{"formula": "chd(ads) → cyclo[CH2CHCHCHCHCH](ads) + H(ads) on CO-precovered Mo(110) (10.7 CO per nm²)", "case": "1.12 nm² cell, chd: 1,3-cyclohexadiene", "xc": "harmonic transition-state theory on optB88-vdW//rev-vdW-DF2", "remark": "the same calculation in rev-vdW-DF2 missed its lab check on clean surfaces' barriers; any barrier to entering the layer is left out; may be too fast, as any rise to the separated fragments isn't counted", "log10 γ (reaction probability per gas-phase collision with the surface, no blocking by the layer, 300 °C)": -9.2}
{"formula": "TiSi2", "sg": "Cmcm", "case": "free-standing 0.45 nm diameter [100] nanowire, 4 atoms per repeat, as TiSi3, 300 K, current along the wire", "xc": "r²SCAN", "remark": "not checked against measurements; partly reconstructed from the ideal cut; magnetic here, unlike the bulk, perhaps spuriously", "Sharvin conductance at a Fermi-level offset of -0.2 eV [G₀]": 0.838, "Sharvin conductance at a Fermi-level offset of -0.1 eV [G₀]": 1.19, "Sharvin conductance at a Fermi-level offset of +0.1 eV [G₀]": 1.89, "Sharvin conductance at a Fermi-level offset of +0.2 eV [G₀]": 2.26}
{"formula": "α-quartz GeO2", "sg": "P3121", "case": "vacancy of Ge next to interstitial H, charge 0, C1 symmetry, local vibrational mode: the 4th highest of 4, mostly of atoms other than the defect's H and O, in a phonon gap", "xc": "r²SCAN", "remark": "its lab check passed, but had no case like this", "wave number within the harmonic approximation [cm-1]": 378, "ω_harm (¹⁶O→¹⁸O at defect O) [cm-1]": 377}
{"formula": "diamond cubic Si", "sg": "Fd-3m", "case": "In on Si's site next to interstitial Cr, charge +1, spin 2, about Cs symmetry, nucleus: Si with 4 Si at 2.33 to 2.41 Å and 1 Cr at 2.56 Å, 2.56 Å from the atom with the most spin", "xc": "DD-PBE0 on HSE06 geometries", "remark": "the isotropic part lacks core polarization", "²⁹Si a_iso [MHz]": 7.62, "²⁹Si dipolar hyperfine coupling T (A∥ = a_iso + 2T) [MHz]": 0.82}
{"formula": "Al0.75Sc0.25N:Mg,Si (8.33 and 8.33 cat%, respectively), layered hexagonal structure with the layers fixed flat", "case": "zero external stress, random alloy modelled by one Al28Sc12Si4Mg4N48 SQS", "xc": "r²SCAN+rVV10", "remark": "not checked against measurements", "E − E_wz [meV per formula unit]": 122.1}
{"formula": "intact Al–Sn bond near the interface of amorphous Al2O3 on a SnO(001) substrate", "case": "0.7 Å into the SnO from interface 1, total charge +1, reaction: Al-H-Sn → Al-Sn + H on a nearby anion", "xc": "HSE06+D3(BJ) + transition-state theory with a kT/h prefactor", "remark": "one path at one site in one model; not checked against measurements", "base-10 logarithm of the zero-point-corrected forward rate in s⁻¹ at 125 °C": 7.1, "base-10 logarithm of the zero-point-corrected forward rate in s⁻¹ at 400 °C": 9.7, "log10 k_−1 (k_−1 in s⁻¹, reverse step, ZPE-corrected) at 125 °C": -6.1, "log10 k_−1 (k_−1 in s⁻¹, reverse step, ZPE-corrected) at 400 °C": 1.9}
{"formula": "amorphous InGaZnO4 with a surface OH density of 6.9 nm⁻²", "case": "band of the antisymmetric C-H stretch of CH3 bonded to Si (the higher in wavenumber of 2 such; 3 modes per cell) at the reacting site after the step O-H* + O-SiMe2(NMe2)* → (O)2SiMe2* + HNMe2 (earlier: SiMe2(NMe2)2 binds at O-H and loses NMe2 as HNMe2), in-plane cell area of 1.2 nm²", "xc": "r²SCAN+rVV10", "remark": "not checked against measurements; one small patch, and a learned potential made the glass; the product may have lower forms", "IR band intensity per simulation cell (electric field along the surface normal) [km/mol]": 1.4}
{"formula": "amorphous indium zinc oxide with an atomic In:Zn ratio of 2:1", "case": "In atom (bonded to 5 O; 3.41 Å from the defect) at an O vacancy holding one H (charge +1; as H on metal; the missing O was bonded to 1 In and 2 Zn; nearest metals Zn at 1.9 Å, In at 1.9 Å, Zn at 2.4 Å, In at 3.4 Å and In at 3.5 Å)", "xc": "HSE06 on r²SCAN geometries", "remark": "such values missed their lab check, which had only other elements; a learned potential made the glass", "¹¹⁵In quadrupolar coupling constant C_Q [MHz]": 173}
{"formula": "4H-SiC", "sg": "P63mc", "case": "Y on Si's site, on the quasi-cubic site of Si, net spin 1 μB at charge 0 and 0 μB at charge -1", "xc": "HISS", "remark": "such values missed their lab check", "free-to-bound emission linewidth at 0 K (electron capture in charge state 0) [eV]": 0.39, "0 K emission peak width (FWHM) for capture of a VBM hole by the -1 charge state [eV]": 0.38}
{"formula": "zinc blende Al0.67Sc0.33N with Si on 8.33% of the cation sites and C on 8.33% of the anion sites", "case": "stress-free, one quasi-random Al28Sc16Si4C4N44 cell", "xc": "r²SCAN", "remark": "not checked against measurements", "a lattice parameter [Å]": 4.535}
{"formula": "a-In–Ga–Zn–O with cation ratio In:Ga:Zn = 10:1:1", "case": "In atom (with a share of the trapped electrons; neighbours O at 2.11, 2.12 and 2.14 Å; H at 2.25 Å; nearest metal In at 2.87 Å; 1.47 Å from the defect) at an O vacancy with one H 2.3 Å away (charge -1; as H on metal; the missing O was bonded to 3 In; the metals nearest to the vacant site are In at 1.5 Å, In at 1.9 Å, In at 2.3 Å, In at 3.1 Å and In at 3.5 Å)", "xc": "HSE06 ΔSCF on r²SCAN geometries", "remark": "not checked against measurements; a learned potential made the glass; it may ionize in a larger cell; metals trap two of the electrons, and in HSE06 such forms are almost never as stable as charge +1; without the cell's charged background, about 0.2 eV higher per unit of positive charge", "indium 3d core-level binding energy minus its mean value in the film without defects [eV]": -0.23}
{"formula": "Te-substituted AlN (P63mc, N-site dopant fraction 1.39%, dopant density 6.7×10²⁰ cm⁻³)", "case": "periodic array of neutral dopants, at the undoped r2SCAN lattice, site symmetry m", "xc": "r²SCAN", "remark": "not checked against measurements", "average linear lattice strain if the cell were allowed to relax [%]": 0.551, "lattice strain Δc/c₀ at zero stress [%]": 0.624, "fractional change in lattice spacing normal to c if the supercell were relaxed [%]": 0.514, "(Δa/a)/N_dopant [Å3]": 8.26, "computed ΔE_g from dopant-induced strain only [eV]": -0.145}
{"formula": "Zn on Al's site near the interface of amorphous Al2O3 on amorphous InGa3Zn2O8", "case": "2.0 Å into the amorphous Al2O3 from interface 2, at a site bonded to 4 O", "xc": "TASK", "remark": "one site in one model; shallow levels aren't counted", "stable charge state q at E_F = E_V (amorphous InGa3Zn2O8) [e]": 1, "most stable charge state when E_F lies at the CBM of a-InGa3Zn2O8 [e]": -1}
{"formula": "amorphous gallium zinc oxide with an atomic Ga:Zn ratio of 5:1", "case": "Ga atom (bonded to 4 O; 2.50 Å from the defect) at interstitial H (charge -1; as a hydroxyl; nearest metals Ga at 2.5 Å, Ga at 2.5 Å, Ga at 2.5 Å, Zn at 2.6 Å and Ga at 3.2 Å)", "xc": "r²SCAN", "remark": "such values missed their lab check; a learned potential made the glass; metals trap two of the electrons", "quadrupole interaction constant C_Q of the ⁷¹Ga nucleus [MHz]": -23.3, "quadrupolar asymmetry": 0.39}
{"formula": "the aqueous cleavage of the Si-O bond of Si(OH)3-OGa(OH)2(H2O) (a cluster model of a silicate of Ga) by water (helped by H3PO4)", "case": "3 further explicit waters, etchant at 1 mol/L, an alternative to the lowest path found, associative path", "xc": "ωB97M-V/SMD//B3LYP-D4", "remark": "this method missed its lab check; the metal has fewer neighbors than in many solids, so may react far more easily than its film; the metal may hold too few waters; forms with a further bridge, which can be much lower, were left out", "free energy of activation ΔG_act (25 °C, max. rise from reactants or any prior minimum) [kJ mol⁻¹]": 64.5}
{"formula": "near-interface V_Ga at HfO2/GaN(0001)", "case": "6.1-Å depth in GaN relative to interface 1, (0001) (Ga-polar) GaN face adjoining HfO2, bonded to 4 N atoms", "xc": "HISS", "remark": "one site in one model; a metastable level in HSE06; the defect moves or rebonds away from this site; the same calculation in HSE06 missed its lab check", "thermodynamic charge-state transition energy (+3/+2) from the valence band top of GaN [eV]": 1.86}